TaRu2(101) slab (space group Pnma, #62) | r²SCAN+rVV10 | specific surface energy: 3.3 J/m2
CeGaSbO6(11-20) slab (space group P312, #149) | DFT-r2SCAN | specific surface energy: 1.2 J/m2
Mg3Rh4Cd (space group R-3m), (10-11) surface | DFT-r2SCAN | specific surface energy: 1.7 J/m2
Tb3ThN4(010) slab (space group Cmmm, #65) | DFT-r2SCAN | specific surface energy: 1.1 J/m2
SrCa4O5(31-2) slab (space group C2/m, #12) | DFT-r2SCAN | specific surface energy: 0.7 J/m2
thortveitite-type scandium pyrogermanate(110) slab | DFT-r2SCAN | specific surface energy: 1.0 J/m2
9R-BaRuO3 (space group R-3m), (02-21) surface | DFT-r2SCAN | specific surface energy: 1.0 J/m2
A15 Mo3Pt(110) slab | DFT-r2SCAN | specific surface energy: 3.0 J/m2